{"formula": "ordered In0.5Al0.5As0.75Sb0.25", "sg": "R3m, no. 160", "xc": "DFT (PBEsol)", "atomic volume [Å3/atom]": 26.9}
{"formula": "LaY2Cu", "sg": "P4mm, no. 99", "xc": "WC", "atomic volume [Å3/atom]": 26.6}